Simulation summary

crystal  symmetry  case  functional  remark  isotropic hyperfine coupling constant a_iso for ¹¹⁵In [MHz]  ¹¹⁵In dipolar hyperfine coupling T (A∥ = A_iso + 2T) [MHz]
bixbyite In2O3  #206  In vacancy defect (VIn), charge +2, spin 3/2, on the In site with 6 O at a mean 2.19 Å, about C2 symmetry, nucleus: In with 6 O at 2.13 to 2.23 Å, 2.18 Å from the atom with the most spin, mean of 2 alike  r2SCAN on HSE06 geometries  a lower, rearranged state exists; the state is in doubt; the ground state is unsure; the isotropic part lacks core polarization  -33.6  -0.74